DFT results

compound  system  theory  remark  net s spin on the atom (in its PAW sphere) [electrons]  net p spin on the atom (in its PAW sphere) [electrons]  net d spin on the atom (in its PAW sphere) [electrons]
amorphous InGaZnO4  In atom (neighbours O at 2.11, 2.16, 2.22 and 2.27 Å; nearest metal In at 3.14 Å; 2.07 Å from the defect) with the most spin in its sphere at an O vacancy (charge +1; the missing O was bonded to 2 In and 2 Zn; nearest metals In at 2.1 Å, Zn at 2.4 Å, In at 2.4 Å, Zn at 2.8 Å and Zn at 3.8 Å)  r2SCAN  a learned potential made the glass; it may ionize in a larger cell; this form is never the stable one in HSE06  0.133  0.044  0.003